Computed values

Within mBJ, ZrSi2N4 (R3m, rhombohedral) (cell parameters taken from ZrGe2N4) is found to have a calculated band gap of 2.76 eV.

Ga2CuLaAg (I-4m2, tetragonal) (cell parameters taken from MgLaCuGa2) was studied in DFT (PBEsol), where its calculated band gap equals 0.00 eV.

BiSb3O8 (C2, monoclinic) was studied in HSE06 hybrid DFT, where its calculated band gap equals 3.81 eV.

Within HSE06 hybrid DFT, MgAlAsO (Pca21) is found to have a calculated band gap of 2.09 eV.

CaSr2Te3 (P-3m1, trigonal) was studied in DD-RSH-CAM, where its calculated band gap equals 2.76 eV.

Within HSE06 hybrid DFT, AgCdAlTe3 (Cm) is found to have a calculated band gap of 1.29 eV.

L12 Rh3Ta (Pm-3m, cubic) was studied in sX-LDA, where its calculated band gap equals 0.00 eV.

Within HSE06@PBE, Ca2PBr (R-3m, rhombohedral) is found to have a calculated band gap of 2.39 eV.